First-principles data

DFT (r2SCAN) run on a-La0.7Sr0.3O1.35–GaN interface (remark: a learned potential made the glass) finished: insulator density = 5.255 g/cm³, insulator's optical permittivity = 3.734
r2SCAN+rVV10 run on I41/amd TiO2(112) on Fm-3m Pt(100) (remark: this method missed its lab check) finished: static permittivity of the film's bulk crystal along the normal = 50.9, electronic permittivity of the film's bulk crystal along the normal = 6.07
r2SCAN+rVV10 with HSE06 band edges run on Mo(110) on MgSiN2(100) (β-NaFeO2 structure) finished: electron barrier = 2.84 eV
r2SCAN+rVV10 run on trigonal CaMg2N2(10-11) on top of chalcopyrite MgGeAs2(110) finished: work of separation = 0.86 J/m², shortest distance across = 2.05 Å, interface dipole = -2.33 eV
r2SCAN+rVV10 run on hexagonal LiPd(10-10) on top of orthorhombic PtSi(101) finished: work of separation = 3.33 J/m², shortest distance across = 2.29 Å, contact potential = -0.54 eV
r2SCAN+rVV10 run on cubic YSe(100) on top of tetragonal Bi2O2Te(112) (remark: this method failed a lab check: work of separation) finished: work of separation = 1.35 J/m²
r2SCAN+rVV10 with HSE06 band edges run on vertical HgI2/In2Se3-tet heterostructure of monolayers finished: electron barrier from the lower sheet into the upper = 0.104 eV
r2SCAN with HSE06 band edges run on Hf on top of 3C-SiC(100) (remark: this method failed its lab check) finished: electron barrier = 0.56 eV, hole barrier = 1.67 eV; vs experimental value: Hf on SiC (6H): Schottky barrier for electrons = 0.97 eV (n-type, I-V)
r2SCAN+rVV10 run on Fm-3m Cu(110) on P21/m Ta2Se3(10-1) finished: work of separation = 1.21 J/m², shortest distance across = 2.40 Å, contact potential = -0.13 eV
r2SCAN+rVV10 run on face-centered cubic Au(111) on top of trigonal BaSb2O6(10-11) finished: shortest distance across = 2.24 Å, interface dipole = 0.10 eV
r2SCAN+rVV10 run on P4/nmm Bi2OS2(001) on P63/mmc Al5C3N(0001) finished: work of separation = 0.54 J/m², shortest distance across = 2.66 Å, interface dipole = 0.07 eV
r2SCAN with HSE06 band edges run on Eu on top of ZnO(0001) (remark: this method failed its lab check) finished: electron barrier = -0.53 eV, hole barrier = 3.03 eV
r2SCAN+rVV10 with HSE06 band edges run on WS2 on PdSe2 finished: electron barrier from the lower sheet into the upper = -0.057 eV
r2SCAN with HSE06 band edges run on largely disordered Al3Ru on amorphous Al2O3 with 2 O/nm² between them (remark: a learned potential made the glass; doubtful) finished: hole barrier = 4.602 eV
r2SCAN+rVV10 run on monoclinic Ta6S(10-1) on top of t-HfO2(001) (remark: this method failed a lab check: work of separation) finished: work of separation = 2.21 J/m²
r2SCAN with hybrid band edges run on a-SiO1.71N0.19–GaAs interface (remark: a learned potential made the glass; this method failed its lab check) finished: electron barrier = 3.853 eV, hole barrier = 3.462 eV
r2SCAN+rVV10 run on ML ZrS3 on a Cu(111) electrode (remark: the sheet didn't stay whole) finished: unrelaxed work of separation = 1.932 J/m², spacing = 2.186 Å, work function of the contact = 4.886 eV, change of vacuum level on adding the sheet = -0.026 eV
DFT (r2SCAN) run on HfSi2 on top of Si(100), with interfacial Mg finished: interface energy = 1.20 J/m²
HSE06 with spin–orbit coupling run on ZnMgS (Zn fraction 0.25)/Ge heterojunction, (110) orientation, at the in-plane lattice constant of Ge (remark: this method failed a lab check: barrier for electrons) finished: electron barrier from the first layer into the second = -0.292 eV
r2SCAN+rVV10 with HSE06 band edges run on tetragonal K2PtCl4(111) contacted by hexagonal Tb(0001) (remark: this method failed a lab check: a barrier's change between two metals on one substrate; 4f levels left out) finished: electron barrier = 0.53 eV, hole barrier = 2.54 eV
HSE06 with spin–orbit coupling run on Cd0.25Mg0.75S0.5625Te0.4375/ZnCdSe (Zn fraction 0.3125) heterojunction, (110) orientation, at the in-plane lattice constant of GaSb finished: electron barrier from the first layer into the second = -0.928 eV, hole barrier from the first layer into the second = -0.003 eV, calculated first layer's gap = 2.319 eV, calculated second layer's gap = 1.389 eV
r2SCAN+rVV10 run on ML GaS on a Cu(100) electrode finished: unrelaxed work of separation = 0.698 J/m², spacing = 2.29 Å, work function of the contact = 4.648 eV, change of vacuum level on adding the sheet = -0.510 eV
DFT (r2SCAN) run on type-A CoSi2(111)/Si(111) interface with S substituted for Si, 0.65×10¹⁴ cm⁻² (remark: a nearly equal site gives another shift; an idealized interface; this method failed its lab check) finished: shift of the electron barrier (doped less clean) = 0.02 eV
r2SCAN+rVV10 run on BeAl2O4(100) (olivine type) covered by Cd(0001) (remark: this method failed a lab check: a work of adhesion's change between two substrates) finished: work of separation = 1.18 J/m², work of adhesion (at most twice the metal's surface energy) = 0.92 J/m², contact angle = 0 degrees